{"formula": "rocksalt SnSb", "xc": "r2SCAN+rVV10", "avg. Bader charge (Sn) [e]": 0.36, "avg. Bader charge (Sb) [e]": -0.36}
{"formula": "Nb3Si", "sg": "I-4", "xc": "r2SCAN", "avg. Bader charge (Nb) [e]": 0.51, "avg. Bader charge (Si) [e]": -1.52}
{"formula": "LaPd3P", "sg": "Aea2", "xc": "r2SCAN", "formation energy from the elements [eV per atom]": -0.99}
{"formula": "C8H13NO3S", "sg": "P2_1", "xc": "r2SCAN+rVV10 shifted to the HSE06 gap", "refractive index at 589 nm for light polarized along b": 1.63, "refractive index at 42° from [001] at a wavelength of 589 nm": 1.63, "589 nm refractive index along an indicatrix axis inclined at 38° to a": 1.64}
{"formula": "ordered Cs0.5Li0.5InCl4", "sg": "R-3", "xc": "r2SCAN+rVV10", "conduction-band effective mass [m₀]": 0.63}
{"formula": "TmPt2", "sg": "Fd-3m", "xc": "r2SCAN", "abs. cross section per particle volume (small sphere in water, 400–700 nm) [μm²/μm³]": 9.4, "abs. cross section per particle volume (small sphere in water, 700–1350 nm) [μm²/μm³]": 5.8}
{"formula": "Mg3MnTe4", "sg": "P-4m2", "xc": "r2SCAN+rVV10", "average QTAIM atomic volume of Mg [Å3]": 7.6, "average QTAIM atomic volume of Mn [Å3]": 17.4, "average QTAIM atomic volume of Te [Å3]": 55.5}
{"formula": "Rb4PdAs2S8", "sg": "P-1", "xc": "r2SCAN+rVV10", "Pugh ratio (K/G)": 2.24, "longitudinal speed of sound [km/s]": 2.75, "transverse wave speed c_T [km/s]": 1.46, "average acoustic velocity [km/s]": 1.63, "Debye temperature [K]": 159, "κ_min [W/(m·K)]": 0.34}
{"formula": "TlCuScF6", "sg": "C2", "xc": "r2SCAN+U", "3d orbital population per Sc atom (occupied states)": 1.0, "DOS-weighted average of E − E_VBM over occupied Sc 3d states [eV]": -3.53, "2p orbital population per F atom (occupied states)": 5.6, "DOS-weighted average of E − E_VBM over occupied F 2p states [eV]": -2.99}
{"formula": "C13H12O2S2", "sg": "P-1", "xc": "r2SCAN+rVV10", "conduction-band density-of-states effective mass [m₀]": 10, "effective density of states in the conduction band at room temperature [cm⁻³]": 7.9e+20, "gap to the next-higher conduction band [eV]": 0.01, "hole eff. mass [m₀]": 4.3, "m_dh* [m₀]": 5.1, "effective density of states for holes at room temperature [cm⁻³]": 2.9e+20}
{"formula": "YICl2", "sg": "C2/m", "xc": "r2SCAN + SOC", "valence-band spin splitting [meV]": 0.00, "valence-band spin-splitting strength α_v [eV Å]": 0.00, "energy separation of the spin-split conduction bands [meV]": 0.00, "linear spin-splitting coefficient of the conduction band [eV Å]": 0.00}
{"formula": "Zr", "sg": "Ibam", "xc": "r2SCAN", "CIE L*": 82, "a*": 0.00, "CIE 1976 b* coordinate": 2, "chroma in the CIE L*a*b* colour space": 2}
{"formula": "C9H9BN6O3", "sg": "P6_3/m", "xc": "r2SCAN+rVV10", "2p orbital population per O atom (occupied states)": 5.0, "DOS-weighted average of E − E_VBM over occupied O 2p states [eV]": -3.98, "2p orbital population per N atom (occupied states)": 3.4, "DOS-weighted average of E − E_VBM over occupied N 2p states [eV]": -5.47}
{"formula": "AmRe3O12", "sg": "P6_3/m", "xc": "r2SCAN", "main component V_zz of the EFG tensor at Re [×10²¹ V/m²]": -3.78, "EFG asymmetry parameter η at the Re site": 0.25, "absolute value of eQV_zz/h at the rhenium nucleus [MHz]": 177, "highest Re NQR frequency [MHz]": 52.6}
{"formula": "Cu2PtTe6", "sg": "P-31m", "xc": "r2SCAN+rVV10", "Fermi-level DOS including spin-orbit effects [per eV per atom]": 0.40}
{"formula": "Fe2IrPt2", "sg": "Immm", "xc": "r2SCAN", "DOS at E_F [per eV per atom]": 0.59}